Relaxed structures from a DFT study of atomic H adsorbed on Ru(0001) precovered with 4.9 C2H5 per nm²

They can include metastable forms and reference structures, such as a clean host or a free molecule. Learned potentials proposed many of the starting structures, and made any amorphous part.

A slab (C10H26Ru64), relaxed in rev-vdW-DF2 with the first 32 atoms held:
100
Lattice="10.8425 0 0 -5.4212 9.3898 0 0 0 22.5" pbc="T T F"
Ru 0 1.565 6
Ru 2.711 1.565 6
Ru 5.421 1.565 6
Ru 8.132 1.565 6
Ru -1.355 3.912 6
Ru 1.355 3.912 6
Ru 4.066 3.912 6
Ru 6.777 3.912 6
Ru -2.711 6.26 6
Ru 0 6.26 6
Ru 2.711 6.26 6
Ru 5.421 6.26 6
Ru -4.066 8.607 6
Ru -1.355 8.607 6
Ru 1.355 8.607 6
Ru 4.066 8.607 6
Ru 1.355 0.783 8.138
Ru 4.066 0.783 8.138
Ru 6.777 0.783 8.138
Ru 9.487 0.783 8.138
Ru 0 3.13 8.138
Ru 2.711 3.13 8.138
Ru 5.421 3.13 8.138
Ru 8.132 3.13 8.138
Ru -1.355 5.477 8.138
Ru 1.355 5.477 8.138
Ru 4.066 5.477 8.138
Ru 6.777 5.477 8.138
Ru -2.711 7.825 8.138
Ru 0 7.825 8.138
Ru 2.711 7.825 8.138
Ru 5.421 7.825 8.138
Ru 1.371 8.595 10.246
Ru 0.004 1.55 10.261
Ru 2.706 1.557 10.256
Ru 5.415 1.572 10.263
Ru 8.153 1.569 10.269
Ru -1.361 3.916 10.262
Ru 1.37 3.918 10.269
Ru 4.079 3.9 10.306
Ru 6.795 3.888 10.277
Ru -2.688 6.263 10.256
Ru -0.002 6.258 10.279
Ru 2.716 6.268 10.265
Ru 5.411 6.254 10.257
Ru -4.04 8.603 10.255
Ru -1.362 8.622 10.257
Ru 4.064 8.609 10.278
Ru 6.778 0.758 12.3
Ru 9.484 0.758 12.323
Ru -0.008 3.113 12.326
Ru 2.725 3.112 12.343
Ru 5.432 3.142 12.342
Ru -1.341 5.481 12.315
Ru 1.33 5.483 12.321
Ru 4.034 5.492 12.347
Ru 6.786 5.495 12.298
Ru -0.028 7.798 12.326
Ru 5.43 7.884 12.304
Ru 4.167 0.766 12.405
Ru 1.321 0.871 12.398
Ru 8.109 3.128 12.387
Ru -2.761 7.74 12.402
Ru 2.743 7.766 12.39
H -2.708 9.385 13.311
C 5.374 0.154 14.094
H 6.514 0.392 14.149
C 1.234 2.203 14.109
C -3.836 6.972 14.133
H 0.404 3.016 14.204
H 3.989 5.864 14.244
H 6.55 5.904 14.16
H 2.186 2.823 14.293
C 3.205 6.726 14.252
H -0.036 8.404 14.258
H 6.092 7.6 14.362
H 6.428 3.001 14.549
C 7.529 3.182 14.464
H 1.361 5.494 14.524
H 7.669 4.221 14.802
H 3.767 7.483 14.827
H 8.329 1.212 15.054
C 2.031 6.199 15.08
H -2.072 6.333 15.245
H 0.082 0.813 15.33
C 4.853 0.74 15.417
C 1.034 1.361 15.381
H 4.843 1.839 15.38
C 8.286 2.254 15.413
C -2.938 6.999 15.382
H 1.383 7.021 15.419
H 1.836 0.622 15.491
H 9.325 2.597 15.528
H 3.827 0.41 15.613
H -2.548 8.008 15.569
H 2.374 5.633 15.967
H 5.481 0.429 16.272
H 1.022 1.993 16.288
H -3.489 6.675 16.283
H 7.827 2.245 16.421

A slab (C10H26Ru64), relaxed in rev-vdW-DF2 with the first 32 atoms held:
100
Lattice="10.8425 0 0 -5.4212 9.3898 0 0 0 22.5" pbc="T T F"
Ru 0 1.565 6
Ru 2.711 1.565 6
Ru 5.421 1.565 6
Ru 8.132 1.565 6
Ru -1.355 3.912 6
Ru 1.355 3.912 6
Ru 4.066 3.912 6
Ru 6.777 3.912 6
Ru -2.711 6.26 6
Ru 0 6.26 6
Ru 2.711 6.26 6
Ru 5.421 6.26 6
Ru -4.066 8.607 6
Ru -1.355 8.607 6
Ru 1.355 8.607 6
Ru 4.066 8.607 6
Ru 1.355 0.783 8.138
Ru 4.066 0.783 8.138
Ru 6.777 0.783 8.138
Ru 9.487 0.783 8.138
Ru 0 3.13 8.138
Ru 2.711 3.13 8.138
Ru 5.421 3.13 8.138
Ru 8.132 3.13 8.138
Ru -1.355 5.477 8.138
Ru 1.355 5.477 8.138
Ru 4.066 5.477 8.138
Ru 6.777 5.477 8.138
Ru -2.711 7.825 8.138
Ru 0 7.825 8.138
Ru 2.711 7.825 8.138
Ru 5.421 7.825 8.138
Ru 0.004 1.546 10.258
Ru 2.706 1.557 10.253
Ru 5.419 1.573 10.267
Ru 8.148 1.567 10.265
Ru -1.372 3.907 10.275
Ru 1.373 3.921 10.265
Ru 4.08 3.903 10.29
Ru 6.782 3.888 10.269
Ru -2.691 6.263 10.256
Ru -0.004 6.258 10.291
Ru 2.715 6.271 10.265
Ru 5.413 6.257 10.258
Ru -4.036 8.604 10.257
Ru -1.358 8.62 10.258
Ru 1.374 8.598 10.251
Ru 4.067 8.61 10.278
Ru 6.779 0.781 12.326
Ru 9.483 0.757 12.321
Ru 0.016 3.116 12.302
Ru 2.754 3.116 12.331
Ru 5.419 3.135 12.33
Ru -1.338 5.476 12.324
Ru 1.342 5.483 12.319
Ru 4.037 5.489 12.347
Ru 6.783 5.483 12.299
Ru -0.018 7.817 12.335
Ru 5.438 7.88 12.31
Ru 4.166 0.773 12.397
Ru 1.323 0.877 12.403
Ru 8.146 3.146 12.389
Ru -2.76 7.74 12.407
Ru 2.749 7.77 12.393
H -2.717 9.387 13.309
C 5.364 0.159 14.094
C 1.21 2.203 14.123
C -3.871 6.988 14.113
H 6.491 0.449 14.192
H 0.465 3.095 14.165
H 3.988 5.858 14.248
H 6.6 5.885 14.156
H 2.195 2.738 14.336
C 3.191 6.705 14.251
H 5.998 7.557 14.293
H -0.013 8.409 14.26
C 8.449 3.547 14.491
H 1.348 5.459 14.498
H -1.989 4.579 14.601
H -1.578 2.881 14.815
H 3.734 7.472 14.832
H 6.339 3.85 15.061
C 2.014 6.162 15.064
H -0.15 0.96 15.284
H 4.732 1.828 15.347
H -2.104 6.603 15.344
C 4.746 0.73 15.382
C 0.851 1.408 15.389
C 7.254 3.35 15.422
H 1.36 6.975 15.409
C -3.071 7.121 15.42
H 3.711 0.391 15.498
H 7.02 2.28 15.519
H 1.561 0.59 15.559
H -2.864 8.174 15.643
H 2.354 5.584 15.944
H 5.313 0.418 16.278
H 0.85 2.054 16.286
H -3.626 6.696 16.276
H 7.467 3.734 16.438

A slab (C10H26Ru64), relaxed in rev-vdW-DF2 with the first 32 atoms held:
100
Lattice="10.8425 0 0 -5.4212 9.3898 0 0 0 22.5" pbc="T T F"
Ru 0 1.565 6
Ru 2.711 1.565 6
Ru 5.421 1.565 6
Ru 8.132 1.565 6
Ru -1.355 3.912 6
Ru 1.355 3.912 6
Ru 4.066 3.912 6
Ru 6.777 3.912 6
Ru -2.711 6.26 6
Ru 0 6.26 6
Ru 2.711 6.26 6
Ru 5.421 6.26 6
Ru -4.066 8.607 6
Ru -1.355 8.607 6
Ru 1.355 8.607 6
Ru 4.066 8.607 6
Ru 1.355 0.783 8.138
Ru 4.066 0.783 8.138
Ru 6.777 0.783 8.138
Ru 9.487 0.783 8.138
Ru 0 3.13 8.138
Ru 2.711 3.13 8.138
Ru 5.421 3.13 8.138
Ru 8.132 3.13 8.138
Ru -1.355 5.477 8.138
Ru 1.355 5.477 8.138
Ru 4.066 5.477 8.138
Ru 6.777 5.477 8.138
Ru -2.711 7.825 8.138
Ru 0 7.825 8.138
Ru 2.711 7.825 8.138
Ru 5.421 7.825 8.138
Ru 0.004 6.251 10.23
Ru 0.017 1.562 10.278
Ru 2.706 1.555 10.271
Ru 5.426 1.572 10.273
Ru 8.143 1.577 10.252
Ru -1.335 3.905 10.298
Ru 1.344 3.917 10.274
Ru 4.091 3.901 10.259
Ru 6.783 3.905 10.269
Ru -2.698 6.268 10.276
Ru 2.7 6.26 10.252
Ru 5.434 6.257 10.273
Ru -4.057 8.612 10.259
Ru -1.365 8.609 10.274
Ru 1.374 8.588 10.272
Ru 4.063 8.594 10.257
Ru 4.078 0.771 12.336
Ru 6.771 0.785 12.301
Ru 9.478 0.754 12.332
Ru 2.71 3.146 12.306
Ru 8.138 3.134 12.321
Ru 4.056 5.493 12.312
Ru 6.786 5.462 12.31
Ru 0.046 7.827 12.304
Ru 5.447 7.813 12.316
Ru 1.393 0.794 12.385
Ru 0.002 3.113 12.351
Ru 5.463 3.125 12.39
Ru -1.357 5.497 12.351
Ru 1.425 5.462 12.361
Ru -2.667 7.752 12.395
Ru 2.769 7.879 12.383
H 0.014 9.381 13.425
C 2.561 4.851 14.094
H 9.145 0.506 14.235
H 3.64 5.247 14.212
H -1.295 5.884 14.22
C 3.406 8.782 14.246
H 2.714 3.735 14.282
C -2.026 6.794 14.257
H 5.404 7.823 14.449
C 1.598 1.033 14.531
C 5.558 3.119 14.55
H 0.424 2.925 14.562
H 2.643 1.331 14.736
H 6.962 5.7 14.744
H -1.364 7.537 14.737
H 7.751 3.151 14.758
H 2.468 8.866 14.822
H 4.718 2.484 14.886
H 5.341 4.146 14.889
H 1.484 0.029 14.965
H 7.007 1.55 14.996
C 4.471 8.032 15.037
C 0.631 2.016 15.186
C 6.857 2.628 15.17
C -3.132 6.363 15.224
C 1.829 5.394 15.338
H 1.748 6.489 15.291
H -0.351 1.565 15.386
H 0.809 4.99 15.401
H 4.107 7.055 15.382
H -3.676 7.239 15.606
H 4.821 8.602 15.918
H 1.02 2.414 16.143
H -2.727 5.809 16.091
H 6.883 2.792 16.266
H 2.362 5.119 16.267

A slab (C10H25Ru64), relaxed in rev-vdW-DF2 with the first 32 atoms held:
99
Lattice="10.8425 0 0 -5.4212 9.3898 0 0 0 22.5" pbc="T T F"
Ru 0 1.565 6
Ru 2.711 1.565 6
Ru 5.421 1.565 6
Ru 8.132 1.565 6
Ru -1.355 3.912 6
Ru 1.355 3.912 6
Ru 4.066 3.912 6
Ru 6.777 3.912 6
Ru -2.711 6.26 6
Ru 0 6.26 6
Ru 2.711 6.26 6
Ru 5.421 6.26 6
Ru -4.066 8.607 6
Ru -1.355 8.607 6
Ru 1.355 8.607 6
Ru 4.066 8.607 6
Ru 1.355 0.783 8.138
Ru 4.066 0.783 8.138
Ru 6.777 0.783 8.138
Ru 9.487 0.783 8.138
Ru 0 3.13 8.138
Ru 2.711 3.13 8.138
Ru 5.421 3.13 8.138
Ru 8.132 3.13 8.138
Ru -1.355 5.477 8.138
Ru 1.355 5.477 8.138
Ru 4.066 5.477 8.138
Ru 6.777 5.477 8.138
Ru -2.711 7.825 8.138
Ru 0 7.825 8.138
Ru 2.711 7.825 8.138
Ru 5.421 7.825 8.138
Ru -4.041 8.604 10.25
Ru 1.37 8.594 10.248
Ru 0.004 1.549 10.268
Ru 2.707 1.558 10.252
Ru 5.412 1.572 10.269
Ru 8.152 1.568 10.27
Ru -1.36 3.917 10.256
Ru 1.37 3.919 10.271
Ru 4.078 3.901 10.312
Ru 6.796 3.888 10.277
Ru -2.685 6.263 10.261
Ru 0.001 6.256 10.28
Ru 2.716 6.268 10.268
Ru 5.41 6.254 10.257
Ru -1.362 8.621 10.252
Ru 4.063 8.608 10.278
Ru 6.774 0.754 12.301
Ru 9.482 0.764 12.324
Ru -0.011 3.108 12.329
Ru 2.723 3.095 12.343
Ru 5.445 3.141 12.35
Ru -1.344 5.471 12.317
Ru 1.33 5.482 12.328
Ru 6.791 5.503 12.296
Ru -0.044 7.805 12.325
Ru 5.44 7.891 12.303
Ru 4.136 0.751 12.375
Ru 1.343 0.856 12.368
Ru 8.105 3.128 12.39
Ru 4.034 5.494 12.352
Ru -2.763 7.771 12.372
Ru 2.741 7.766 12.394
C 5.309 0.134 14.086
C 1.244 2.172 14.1
C -3.828 7.017 14.12
H 6.44 0.388 14.157
H 0.42 2.988 14.208
H 6.556 5.952 14.152
H 2.191 2.781 14.319
H 3.992 5.874 14.251
C 3.199 6.727 14.256
H -0.084 8.387 14.261
C 7.41 3.185 14.428
H 6.1 7.639 14.366
H 6.297 3.008 14.474
H 1.357 5.482 14.513
H 7.53 4.222 14.778
H 3.749 7.492 14.833
H 8.157 1.21 15.082
C 2.022 6.19 15.074
H -2.077 6.322 15.211
H -0.007 0.833 15.271
C 0.998 1.275 15.328
H 1.717 0.448 15.373
C 4.75 0.734 15.388
H 4.815 1.831 15.366
C 8.118 2.258 15.42
C -2.909 7.03 15.353
H 1.368 7.006 15.412
H 3.694 0.477 15.524
H -2.467 8.019 15.521
H 9.159 2.589 15.557
H 2.362 5.62 15.96
H 5.308 0.374 16.271
H 1.073 1.848 16.27
H -3.457 6.742 16.269
H 7.63 2.279 16.413
